Calculated properties

compound & system & functional & remark & log10 of the Eyring rate per bond in s⁻¹ (80 °C, 1 mol/L of etchant) \\
\hline
Ge–H bond oxidation in GeH(GeH$_{3}$)$_{2}$-H (Ge cluster model) by aqueous HO$_{2}$⁻ & 3 additional explicit water molecules, 1 M etchant, single-step oxidation & PBE0-D3(BJ)/SMD//B3LYP-D4 & this method missed its lab check; the change with temperature is unreliable; B3LYP-D4 and ωB97M-V disagree, so the saddle may be misplaced; ωB97M-V's barriers for Ge and SiGe are far above those from measured etch rates & -4.6 \\
Hf–O bond cleavage in Hf(OH)$_{3}$-OHf(OH)$_{3}$ (a cluster model of HfO$_{2}$) by OH⁻ in aqueous solution & no further explicit waters, etchant at 1 mol/L, hydrolysis & LC-ωPBE-D3(BJ)/SMD//B3LYP-D4 & this method missed its lab check; the change with temperature is unreliable; the metal has fewer neighbors than in many solids, so may react far more easily than its film; the metal may hold too few waters; with so few waters the separated reactants lie too high, so the etchant seems too reactive; ωB97M-V's barriers on metals are below measured ones; forms with a further bridge, which can be much lower, were left out & -2.3 \\